Computed values

amorphous SiO2 with 4.1 OH per nm², MoO2Cl2 adsorbed on a full inhibitor layer of tris(dimethylamino)(methyl)silane (bound by SiMe(NMe2)3 + H* → SiC5H15N2* + C2H7N; 1.4 per nm²), 1.45 nm² cell; rev-vdW-DF2//r²SCAN+rVV10 (remark: not checked against measurements; one patch of a glass that a learned potential made; the slab has a lower form); molecular E_ads, negative for exothermic adsorption: -0.49 eV